DFT results

RPBE run on Cl_Si at the (112)[1-10] symmetric tilt grain boundary in C11b WSi2, 0.82 nm² per solute atom (remark: not checked against measurements) finished: Rice-Wang embrittlement energy per solute atom, signed negative for embrittlers and positive for cohesion enhancers, solute at its lowest-energy site on either fracture surface = -3.17 eV